With r²SCAN, we obtain for Zr$_{2}$OsIrSb$_{2}$ (No. 115) a density of 10.53 g/cm³, an energy above competing phases of 36 meV/atom, a cohesive energy of 6.08 eV/atom and a states at Fermi level of 0.92 per eV per atom.

Calculations on Ca$_{2}$MgSiF$_{2}$ (No. 194) with r²SCAN (remark: without LO-TO splitting) yield a highest zone-center phonon of 437 cm-1.

With r²SCAN, we obtain for Hf$_{2}$TiB$_{4}$N (No. 166) a computed band gap of 0.0 eV.

With Boltzmann equation in r2SCAN, we obtain for FeAlN$_{2}$ (No. 33) a share of the lattice thermal conductivity that is tunnelling between modes at 300 K by the Boltzmann equation in r2SCAN of 0.18 % and a mean width of the phonons, as a share of their frequency, at 300 K by the Boltzmann equation in r2SCAN of 0.36 %.